Calculated properties

With LAK on r2SCAN geometries, we obtain for a Zn atom (bonded to 4 O; 3.55 Å from the defect) at an O vacancy (charge 0; the missing O was bonded to 3 Ga; nearest metals Ga at 1.5 Å, Ga at 1.6 Å, Ga at 2.2 Å, Ga at 3.1 Å and Zn at 3.5 Å) in amorphous gallium-zinc oxide (5:1 Ga:Zn) (remark: such values missed their lab check; a learned potential made the glass) a ⁶⁷Zn quadrupole coupling C_Q (eQV_zz/h) of -26.9 MHz. Calculations on interstitial Mo in GaAlSb2 (P-4m2) (ordered phase of the alloy) with r2SCAN+rVV10 with HSE06 band edges (remark: a lower state may be missing) yield an E_ZPL (electron capture, initial charge +1) of 0.61 eV, a structural relaxation energy after a defect of charge +1 captures an electron of 0.09 eV and an emission linewidth at 300 K for electron capture by the +1 charge state of 0.16 eV. Calculations on the (100) surface of Mo2C (Pbcn) (ζ-Fe2N-type structure, axes a < c < b, 18.9 Å slab, relaxed in the 1×1 cell, a cut that shares one atomic plane's atoms between the two sides, with C outermost on both sides, for the outermost C atom) with r²SCAN yield an outward displacement from the ideal bulk position of -0.29 Å, a lateral atomic relaxation from the bulk-truncated position of 0.08 Å, a Bader charge of -1.20 e and a minimum C-Mo distance of 1.969 Å. With r2SCAN+rVV10 on rescaled rev-vdW-DF2 geometries, we obtain for substitutional Ti on the Ta site 3.3 Å below the N-terminated ε-TaN(10-11) surface (remark: the same calculation in rev-vdW-DF2 missed its lab check on pure metals) a ΔE_sub (Ti from Ti(s), Ta to Ta(s)) of -0.75 eV. Calculations on a C atom (in C2H6O2Sb; bonded to 2 H, O and C) of the adsorbed product of the step O-Sb(OEt)2* + H2O → O-Sb(OH)(OEt)* + EtOH (earlier: Sb(OEt)3 binds at O-H and loses OEt as EtOH) on α-cristobalite SiO2(101) with 4.9 single silanols per nm² (coverage 0.61 per nm²) with r2SCAN on r2SCAN+rVV10 geometries (remark: the product may have lower forms) yield a C Bader charge (ground state) of 0.48 e. Calculations on ZB AlN:Ti,C (8.33% of cations replaced by Ti, 8.33% of anions by C) (σ = 0, single SQS configuration, Al44Ti4C4N44) with r²SCAN (remark: not checked against measurements) yield an a-axis lattice parameter of 4.405 Å. With rev-vdW-DF2//r2SCAN+rVV10, we obtain for the etch step *TaF + *F → TaF2(g) (the Ta is an adatom, and takes F from the terrace) on Ta(110) with 3.3×10¹⁴ cm⁻² F adsorbed on the terrace (surface unit cell of 1.23 nm²) (remark: not checked against measurements; a higher saddle may lie on the way; its electronic state is in doubt; the open-shell product is less sure) an overall activation energy with desorption included, taken as the largest climb from any state to a later one of 4.62 eV. Calculations on the gas-phase insertion HfF4 + GeH2 → Hf(GeH2F)F3 with collision-limit rate theory on PBE0-D3(BJ)//ωB97X-D3(BJ) (remark: the same calculation in ωB97M-V missed its lab check on rates; no saddle was found, and the real rate may be far lower; may be far slower at low pressure; the bond is only partly broken in the product) yield a common logarithm of an upper bound on the second-order rate coefficient in cm³ molecule⁻¹ s⁻¹ at 100 °C in the infinite-pressure limit of -9.5, a common logarithm of an upper bound on the second-order rate coefficient in cm³ molecule⁻¹ s⁻¹ at 200 °C in the infinite-pressure limit of -9.5, a common logarithm of an upper bound on the second-order rate coefficient in cm³ molecule⁻¹ s⁻¹ at 300 °C in the infinite-pressure limit of -9.4 and a common logarithm of an upper bound on the second-order rate coefficient in cm³ molecule⁻¹ s⁻¹ at 400 °C in the infinite-pressure limit of -9.4. With RPBE//rev-vdW-DF2, we obtain for the reaction Cu(P(CH3)3)(Cp)* + H* → Cu(P(CH3)3)* + CpH* on Al/Cu-terminated θ-CuAl2(101) (remark: a bond is so stretched that an adsorbate may be little more than its pieces; only an estimate, as no saddle converged) an activation energy relative to the separately adsorbed reactants of 0.69 eV. With PBE0-D3(BJ)/SMD//B3LYP-D4, we obtain for aqueous-phase scission of the silicon–germanium bond in SiH2(GeH3)-GeH3 (a molecular model for SiGe) by the F⁻ ion (extra explicit waters: 2, etchant: 1 M, mechanism: associative) (remark: this method missed its lab check) a ΔG(separated reactants → reactant complex) at 25 °C of 34.3 kJ/mol, a G(TS1) − G(separated reactants) for Si–F formation at 25 °C of 58.9 kJ/mol, a relative free energy ΔG of the adduct IM1 at 25 °C (separated reactants taken as zero) of 33.8 kJ/mol, a Gibbs free energy change at 25 °C from the separated reactants to the second intermediate, with the bond broken and a new group bonded to the central atom of 68.4 kJ/mol, a G(Int3) − G(separated reactants) at 25 °C (Int3: bond cleaved, new group on the centre) of 67.1 kJ/mol and a free energy of the H-transfer transition state TS4 relative to the isolated reactants at 25 °C of 73.1 kJ/mol. With PBE0-D3(BJ)//ωB97X-D3(BJ), we obtain for the gas-phase reaction of Ru(CH2CHCH2)2 with N2H4 giving the oxidative-addition product Ru(CH2CHCH2)2(NH2)2 (remark: the same calculation in ωB97M-V missed its lab check on activation energies; spin-contaminated) a H(TS) − ΣH(isolated starting reactants) at 298 K for step 2 of 2 on the singlet path of 17.1 kJ/mol. Calculations on the band of the Si-P stretch of PH2 bonded to Si (mixed with the motion of the slab's own bonds; one mode per cell) at the reacting site after the step PH3(g) → PH2* + H* (at the two atoms of one dimer (bare Si and bare Si)) on clean (001) surface of Si0.75Ge0.25, 2×1-reconstructed (2.4 nm² supercell) with rev-vdW-DF2 (remark: the product may have lower forms) yield an ω_harm of 446 cm-1.